DFT results

| compound | space group | method | average Bader charge of Nb [e] | average Bader charge of Se [e] |
|---|---|---|---|---|
| 4H-NbSe2 | P-6m2 | r2SCAN+rVV10 | 1.53 | -0.76 |